{"formula": "Sc2Zn2Al", "sg": "P4/mbm", "case": "(100) surface, 10.1 Å film", "xc": "r2SCAN", "calculated band gap [eV]": 0.00}
{"formula": "Na2AuCoO4(010)", "sg": "Amm2", "case": "3.6 Å thick layer", "xc": "PBEsol", "remark": "not the ground state", "calculated band gap [eV]": 0.24}
{"formula": "InGaS2", "sg": "P21/m", "case": "(010) surface, 9.2 Å film", "xc": "HSE06", "calculated band gap [eV]": 1.86}
{"formula": "Cu3AgCd2Ge2S2Te6", "sg": "P1", "xc": "HSE06", "calculated band gap [eV]": 0.79}
{"formula": "Cs2ThI2Br4", "sg": "I4/mmm", "xc": "r2SCAN+SOC", "calculated band gap [eV]": 3.66}
{"formula": "Sr2HfTe4(010)", "sg": "Pbam", "case": "13.1 Å thick layer", "xc": "LDA", "calculated band gap [eV]": 0.66}
{"formula": "Mn6Co5Pt(001)", "sg": "Immm", "case": "18.2 Å thick layer", "xc": "HSE06", "calculated band gap [eV]": 0.00}
{"formula": "Rb2PdPtO4(010)", "sg": "Amm2", "case": "9.7 Å thick layer", "xc": "HSE06", "calculated band gap [eV]": 0.00}
{"formula": "ScSb", "sg": "P63/mmc", "case": "(11-20) surface, 6.1 Å film", "xc": "HSE06", "calculated band gap [eV]": 0.37}
{"formula": "ordered Mg0.5Zn0.5Te(010)", "sg": "Pna21", "case": "8.9 Å thick layer", "xc": "r2SCAN+D3(BJ)+SOC", "calculated band gap [eV]": 2.69}
{"formula": "Sr2IrAuIn4(010)", "sg": "Amm2", "case": "11.2 Å thick layer", "xc": "HSE06", "calculated band gap [eV]": 0.00}
{"formula": "copper aluminum diselenide(101)", "sg": "P42/m", "case": "12.5 Å thick layer", "xc": "r2SCAN", "calculated band gap [eV]": 2.39, "measured": "bulk CuAlSe2 (chalcopyrite, I-42d): band gap 2.7 eV (direct)"}
{"formula": "Hf2S3Te", "sg": "Pm", "xc": "HISS+SOC", "calculated band gap [eV]": 0.58}
{"formula": "NiTeO", "sg": "P4/nmm", "xc": "PBEsol", "calculated band gap [eV]": 0.00}
{"formula": "YRuSb2", "sg": "P4/nmm", "xc": "HSE06", "calculated band gap [eV]": 0.00}
{"formula": "In3NSb2(100)", "sg": "I-4m2", "case": "6.3 Å thick layer", "xc": "HISS+SOC", "remark": "doubtful: the k-points may have missed a band edge, or a crossing of bands", "calculated band gap [eV]": 0.24}
{"formula": "SrPbSe2(11-20)", "sg": "R-3m", "case": "6.5 Å thick layer", "xc": "PBEsol", "calculated band gap [eV]": 0.44}
{"formula": "Sc6AgTe2(10-10)", "sg": "P-62m", "case": "13.5 Å thick layer", "xc": "HSE06", "calculated band gap [eV]": 0.00}
{"formula": "AgCd2GaO4", "sg": "I-42m", "case": "(100) surface, 7.7 Å film", "xc": "r2SCAN+D3(BJ)", "calculated band gap [eV]": 0.82}
{"formula": "La2ZrScBiSb", "sg": "Imm2", "xc": "LDA", "calculated band gap [eV]": 0.00}
{"formula": "CsLaTe2(11-20)", "sg": "R-3m", "case": "7.0 Å thick layer", "xc": "r2SCAN", "calculated band gap [eV]": 1.48}
{"formula": "AgCuGa4(101)", "sg": "P4/mmm", "case": "6.8 Å thick layer", "xc": "HSE06", "calculated band gap [eV]": 0.00}
{"formula": "KAuI4", "sg": "P21/c", "case": "(001) surface, 20.3 Å film", "xc": "PBEsol", "calculated band gap [eV]": 0.50}
{"formula": "ordered Mg0.8Zn0.2Ag(110)", "sg": "P4/mmm", "case": "9.2 Å thick layer", "xc": "HSE12", "calculated band gap [eV]": 0.00}
{"formula": "IrPt3Sb8(0001)", "sg": "R-3", "case": "3.7 Å thick layer", "xc": "vdW-DF2", "calculated band gap [eV]": 0.00}
{"formula": "ordered Ba0.5Sr0.5InAlTe4", "sg": "P422", "xc": "PBEsol", "calculated band gap [eV]": 0.74}
{"formula": "ordered PtGe0.5Si0.5(100)", "sg": "Pmma", "case": "4.9 Å thick layer", "xc": "r2SCAN+rVV10", "calculated band gap [eV]": 0.00}
{"formula": "MgLaCu2", "sg": "P63/mmc", "case": "(10-10) surface, 11.9 Å film", "xc": "HSE06", "calculated band gap [eV]": 0.00}
{"formula": "VHfNbC3", "sg": "P3m1", "case": "(11-20) surface, 7.8 Å film", "xc": "PBEsol", "calculated band gap [eV]": 0.00}
{"formula": "ordered In0.25Ga0.75P0.25As0.75(010)", "sg": "P1", "case": "8.1 Å thick layer", "xc": "HSEsol", "calculated band gap [eV]": 1.70}
{"formula": "beryllium diphosphide(001)", "sg": "P21/c", "case": "10.3 Å thick layer", "xc": "HSE06", "calculated band gap [eV]": 0.84}
{"formula": "ScTiNi", "sg": "Pnma", "case": "(001) surface, 11.0 Å film", "xc": "HISS", "calculated band gap [eV]": 0.00}